With r2SCAN meta-GGA, we obtain for tetragonal Si5GeSn4 (I-4m2, No. 119) (at 2 gigapascals) (remark: without LO-TO splitting) a highest zone-center phonon of 378 cm⁻¹.

Calculations on trigonal Cd5ZnSe2Te4 (P3m1, No. 156) with PET-OMAD-S (machine-learned potential) yield a formation energy of -0.4 eV per atom.

With HSE12s+SOC, we obtain for Ta2Nb2CN (P3m1) (-2% biaxial strain in the (11-20) plane) a calculated band gap of 0.0 eV.

Calculations on tetragonal Ba2IBr3 (P-4m2, No. 115) with HSE06 hybrid DFT (remark: doubtful: it includes the strain energy of another functional's geometry) yield a formation energy of -2.4 eV per atom.

With r2SCAN meta-GGA, we obtain for monoclinic MgCdZn2Te2S2 (P2, No. 3) a density of 4.643 g/cm³, a mean distance to the nearest neighbour of 2.490 Å, a lattice constant a of 5.937 Å, a lattice constant b of 5.872 Å, a lattice constant c of 6.020 Å and a β of the conventional cell of 90.09 °.

Calculations on monoclinic CsHF (C2/m, No. 12) (ε_[100] = +0.75%, uniaxial) with CAM-B3LYP yield a calculated smallest direct gap of 10.43 eV.

With AM05, we obtain for orthorhombic MgZr3Ir2NiAl2 (Amm2, No. 38) a volume of 17 Å³ per atom.

With vdW-DF3-opt1, we obtain for monoclinic GaAl3PAs3 (Cm, No. 8) (remark: doubtful: it includes the strain energy of another functional's geometry) a formation energy of -0.5 eV per atom.

Calculations on BaPbBO3Br (P3) (+2.4% biaxial strain in the (0001) plane) with r2SCAN meta-GGA yield an energy relative to the unstrained cell of 6.632 meV/atom and a mean in-plane stress, positive in tension of 1.900 GPa.

With revTPSS, we obtain for trigonal Sc2S (P-3m1, No. 164) a formation energy of -1.3 eV per atom.

With DFT (PBEsol), we obtain for rhombohedral BaCaS2 (R-3m, No. 166) a shear modulus (Hill average) of 30.91 GPa, a Young's modulus (Hill average) of 77.52 GPa, an elastic constant C11 of 87.97 GPa, an elastic constant C12 of 29.83 GPa and an elastic constant C13 of 37.10 GPa.

Calculations on monoclinic Y2ScCuAg2O6 (C2, No. 5) with r2SCAN meta-GGA yield a mean distance from Cu to its 2 nearest neighbours of 1.860 Å and a mean distance from Ag to its 2 nearest neighbours of 2.037 Å.